{"formula": "trigonal SrZrP₂O₈", "sg": "P3̄m1, trigonal", "xc": "PBEsol", "hole conductivity effective mass (directional harmonic mean) [mₑ]": 2.198, "shear modulus (VRH average) [GPa]": 43.19, "Hill Young's modulus EH [GPa]": 108.7, "C11 [GPa]": 172.6, "C12 [GPa]": 81.37}
{"formula": "cubic Au₃NbSe₄", "sg": "P4̄3m, cubic", "xc": "LDA", "hole conductivity effective mass (directional harmonic mean) [mₑ]": 0.443}
{"formula": "rhombohedral CaLaPTe", "sg": "R3m, rhombohedral", "xc": "LDA", "hole conductivity effective mass (directional harmonic mean) [mₑ]": 0.363}
{"formula": "rhombohedral Li₄BaP₂", "sg": "R3̄m, rhombohedral", "xc": "MVS", "hole conductivity effective mass (directional harmonic mean) [mₑ]": 0.547}
{"formula": "rhombohedral ScNaTe₂", "sg": "R3m, rhombohedral", "xc": "mBEEF", "remark": "doubtful", "hole conductivity effective mass (directional harmonic mean) [mₑ]": 0.368}
{"formula": "triclinic CsTlAg₂Br₃Cl", "sg": "P1, triclinic", "xc": "r²SCAN+SOC", "hole conductivity effective mass (directional harmonic mean) [mₑ]": 0.899}
{"formula": "tetragonal ordered Rb₂Se₀.₅Te₀.₅", "sg": "P4/mmm, tetragonal", "xc": "PBEsol", "remark": "doubtful", "hole conductivity effective mass (directional harmonic mean) [mₑ]": 2.392}
{"formula": "ScAlNb2O8", "sg": "P2", "xc": "r2SCAN", "hole conductivity effective mass (directional harmonic mean) [mₑ]": 1.905, "shear modulus (VRH average) [GPa]": 74.41, "Hill Young's modulus EH [GPa]": 199.0, "maximum zone-centre vibrational frequency of the computational cell [1/cm]": 828.4, "ΔE_mix vs. P2/c ScNbO₄ and P2/c AlNbO₄ [meV atom⁻¹]": 22.68, "Poisson's ratio (Voigt–Reuss–Hill average)": 0.337}
{"formula": "monoclinic Rb₂AuAgTe₂", "sg": "C2/m, monoclinic", "xc": "mTASK", "hole conductivity effective mass (directional harmonic mean) [mₑ]": 0.696}
{"formula": "TlTeS", "sg": "P1", "xc": "MS1", "hole conductivity effective mass (directional harmonic mean) [mₑ]": 0.365}
{"formula": "rhombohedral BaMg₃C₄N₈", "sg": "R3̄m, rhombohedral", "xc": "PBEsol", "hole conductivity effective mass (directional harmonic mean) [mₑ]": 0.894, "shear modulus (VRH average) [GPa]": 24.82, "Hill Young's modulus EH [GPa]": 67.65, "C11 [GPa]": 117.2, "C12 [GPa]": 42.20, "C13 [GPa]": 54.94}
{"formula": "W2Mo2Te5SSe2", "sg": "Pm", "xc": "r²SCAN+rVV10", "hole conductivity effective mass (directional harmonic mean) [mₑ]": 1.308, "maximum zone-centre vibrational frequency of the computational cell [1/cm]": 366.9, "ΔE_mix vs. R3m WMoS₃Se and R3m WMoTe₃Se [meV atom⁻¹]": 4.479}
{"formula": "Be2TeS", "sg": "P2/m", "xc": "LDA (VWN)", "remark": "doubtful", "hole conductivity effective mass (directional harmonic mean) [mₑ]": 0.384}
{"formula": "Sr2CAs2ClBr", "sg": "Cm", "xc": "OFR2", "hole conductivity effective mass (directional harmonic mean) [mₑ]": 0.712}
{"formula": "monoclinic Zn₃BiI₃", "sg": "Pm, monoclinic", "xc": "r2SCAN", "hole conductivity effective mass (directional harmonic mean) [mₑ]": 0.152}
{"formula": "Rb2SrMgSb2", "sg": "P-4m2", "xc": "AK13", "remark": "doubtful", "hole conductivity effective mass (directional harmonic mean) [mₑ]": 3.808}
{"formula": "monoclinic KNa₂SbSe₃S", "sg": "Cm, monoclinic", "xc": "PBEsol", "hole conductivity effective mass (directional harmonic mean) [mₑ]": 0.939, "shear modulus (VRH average) [GPa]": 10.30, "Hill Young's modulus EH [GPa]": 25.65, "Poisson's ratio (Voigt–Reuss–Hill average)": 0.245, "longitudinal acoustic velocity (polycrystalline average) [km/s]": 2.885}
{"formula": "monoclinic MgCd₂PbSSe₃", "sg": "Pm, monoclinic", "xc": "BEEF-vdW", "hole conductivity effective mass (directional harmonic mean) [mₑ]": 0.631}
{"formula": "trigonal Li₂BaCaAs₂", "sg": "P3̄m1, trigonal", "xc": "PBEsol", "hole conductivity effective mass (directional harmonic mean) [mₑ]": 0.180, "shear modulus (VRH average) [GPa]": 33.08, "Hill Young's modulus EH [GPa]": 79.16, "C11 [GPa]": 94.37, "C12 [GPa]": 18.79}
{"formula": "tetragonal CaSnTe₂", "sg": "P4/mmm, tetragonal", "xc": "SCAN", "remark": "doubtful: the gap is so narrow that the bands may be inverted", "hole conductivity effective mass (directional harmonic mean) [mₑ]": 0.032}
{"formula": "orthorhombic B₅P₄Sb", "sg": "Imm2, orthorhombic", "xc": "PBEsol", "remark": "doubtful", "hole conductivity effective mass (directional harmonic mean) [mₑ]": 0.349}
{"formula": "tetragonal ordered Cd₀.₄Zn₀.₆Te", "sg": "I4̄m2, tetragonal", "xc": "PBEsol", "hole conductivity effective mass (directional harmonic mean) [mₑ]": 0.166, "shear modulus (VRH average) [GPa]": 19.12, "Hill Young's modulus EH [GPa]": 50.42, "C11 [GPa]": 76.08, "C12 [GPa]": 23.78}
{"formula": "LiAgSO4", "sg": "I-4", "xc": "PBEsol", "remark": "doubtful", "hole conductivity effective mass (directional harmonic mean) [mₑ]": 8.235}
{"formula": "trigonal CaMg₅Sb₄", "sg": "P3̄m1, trigonal", "xc": "mBEEF", "hole conductivity effective mass (directional harmonic mean) [mₑ]": 0.246}